Calculated properties

crystal; symmetry; system; method; result
Fe1 Se4 V2; Cm; 300 K; r²SCAN; "frequency below which heat is carried in 100 nm grains (50%) 63 cm-1; frequency below which heat is carried in 100 nm grains (90%) 151 cm-1"
NbOI3; C2; at 600 K; r2SCAN+rVV10; "cubic forces at classical thermal displacements percent of harmonic 26; four phonon percent of heat carrying phonons scattering 27; tunnelling percent of conductivity 7"